First-principles data

At the r2SCAN+rVV10 level, a neutral Tl vacancy in KTlI4 [I4mm] shows a total magnetic moment change ΔM upon vacancy formation of 0.00 μB.
According to r2SCAN+rVV10, trigonal AgO<sub>8</sub>Pa<sub>3</sub> (0001) [P-3m1] has a surface energy σ of 0.6 J/m^2.
At the r2SCAN+D4 level, Zn2NCl [P-3m1] shows a volume per atom of 16 Å³/atom.
At the r²SCAN level, hexagonal CuMg<sub>2</sub>Zn<sub>3</sub> (20-23) [P6<sub>3</sub>/mmc] shows a surface energy σ of 1.2 J/m^2.
At the r²SCAN level, cubic Ga<sub>3</sub>IrMnRh<sub>3</sub> (111) [Fd-3m] shows a surface energy σ of 2.1 J/m^2.
According to r2SCAN+rVV10, orthorhombic BaCO<sub>3</sub>·H<sub>2</sub>O [Ama2] has a calculated bandgap energy of 5.1 eV.
According to r²SCAN, tetragonal Mo<sub>7</sub>V (100) [P4/mmm] has a surface energy σ of 3.0 J/m^2.
At the r2SCAN+rVV10 level, monoclinic Bi<sub>3</sub>S<sub>6</sub>Sb [P2<sub>1</sub>/m] shows a formation energy of -0.4 eV per atom.
At the BEEF-vdW, on RPBE's structures level, orthorhombic ordered TiGe<sub>0.25</sub>Si<sub>1.75</sub> (312) [I2<sub>1</sub>2<sub>1</sub>2<sub>1</sub>] shows a BEEF-vdW hydrogen adsorption energy E<sub>ads</sub> of -0.17 eV, a BEEF-vdW nitrogen adsorption energy E<sub>ads</sub> of -1.36 eV and a BEEF-vdW adsorption energy difference (H minus N) of 1.19 eV.
According to r²SCAN, triclinic Lu<sub>16</sub>O<sub>23</sub> [P1] has a volume per atom of 14 Å³/atom.
At the G0W0@r2SCAN level, monoclinic H<sub>2</sub>LiO<sub>4</sub>V [P2<sub>1</sub>] shows a minimum direct G0W0 band gap (r2SCAN starting point) of 6.77 eV and a difference between the direct and fundamental band gaps (G0W0 from r2SCAN) of 0.02 eV.
According to r²SCAN, monoclinic CN<sub>5</sub>Zr<sub>6</sub> [C2/m] has a Wulff shape elongation of 1, a flatness of the crystal's equilibrium form of 1, a weighted surface energy of the Wulff shape of 1.63 J/m^2, a formation energy of a 5-nanometer particle of -1.627 eV per atom and a sphericity Ψ of the equilibrium particle shape of 0.81.
At the r²SCAN level, tetragonal AgHg<sub>7</sub>Mg<sub>8</sub>Te<sub>16</sub> (001) [P-4] shows a surface energy σ of 0.3 J/m^2.
At the r²SCAN level, orthorhombic BaCu<sub>6</sub>Si<sub>2</sub> (131) [Cmcm] shows a surface energy σ of 1.1 J/m^2.
At the r²SCAN level, Th3SbN3 [C2/m] shows a calculated density of 9.41 g cm⁻³, an energy relative to competing phases of -74 meV per atom and an atomization energy per atom of 6.78 eV per atom.
At the r²SCAN level, Mo2SnB2 [I-4m2] shows a shear modulus of 51 GPa and an elastic modulus (E) of 137 GPa.
According to HSE06, CsNa2Ba2H5Br2 [I4/mmm] has a calculated bandgap energy of 4.3 eV.
According to r2SCAN+rVV10, tetragonal Be<sub>16</sub>Se<sub>19</sub>Zn<sub>4</sub> [I-4] has a formation energy of -0.9 eV per atom.
According to the study of doping limits (r2SCAN+rVV10, against HSE06's band edges), monoclinic As<sub>2</sub>Ga<sub>3</sub>InSb<sub>2</sub> [C2] has a Fermi-level limit for hole doping, measured upward from the top of the valence band of -0.78 eV and an E<sub>CBM</sub> − E<sub>pin</sub> for n-type doping of -0.46 eV.
According to r²SCAN, rhombohedral CeLaN<sub>2</sub> [R-3m] has a volume per atom of 17 Å³/atom.
At the r²SCAN level, cubic Ga<sub>5</sub>O<sub>12</sub>Sc<sub>3</sub> [Ia-3d] shows a formation energy of -2.7 eV per atom.
According to AMSET in r2SCAN, hexagonal CsPrS<sub>2</sub> [P6<sub>3</sub>/mmc] (temperature: 300, carriers: electrons, doping: 19) has an AMSET electron drift mobility at T = 300 K of 22 cm²/Vs, a thermoelectric power from AMSET for 10¹⁹ electrons/cm³ at 300 K of -300 uV/K and an n-type PF_max at 300 K calculated with AMSET of 19.5 μW/(cm K²).
At the r2SCAN+rVV10 level, tetragonal Nb<sub>2</sub>S [P4/nmm] shows a bulk modulus B of 101 GPa.
According to r2SCAN+rVV10, the (112) facet of tetragonal TaS (tantalum monosulfide) [I4<sub>1</sub>md] has a surface energy σ of 1.2 J/m^2.